{"compound": "GaInSTe", "space_group": "Pm", "system": "biaxially strained by +2% in the (001) plane", "method": "AM05", "theoretical band gap [eV]": 0.97}